Computed values

## EtOH adsorbed on zinc-blende ZnS(110), with one H2S for each top Zn, a third of them split into SH and H, molecular adsorbate, areal density 0.82 nm⁻²
r²SCAN+rVV10 results
shortest hydrogen bond (S-H···O, from the surface's H to the acceptor): 1.73 Å
largest change in O-H bond length on adsorption: 0.021 Å
largest change in C-O bond length on adsorption: 0.011 Å

## CHF3 on Ge(100)(2×1) with a single OH and a single H on each dimer, the OH groups aligned on one side of the row, molecular adsorbate, areal density 0.78 nm⁻²
r²SCAN+rVV10 results
shortest hydrogen bond (O-H···F, from the surface's H to the acceptor): 2.09 Å
largest change in C-F bond length on adsorption: 0.011 Å
largest change in C-H bond length on adsorption: -0.004 Å